First-principles data

1. trigonal SnHf2Ba3O9 [P-3m1, #164], Sn_Hf (q = 0) center, 30-atom supercell, elemental reference states: PBE (remark: doubtful) formation energy 6.0 eV
2. trigonal ordered ZnSe0.5Te0.5 [P3m1, #156], Se_i (q = 0) center, (0001) biaxial strain ε = +3%, 36-atom cell, relative to the pure elements: optB88-vdW (remark: doubtful: it includes the strain energy of another functional's geometry) formation energy 1.8 eV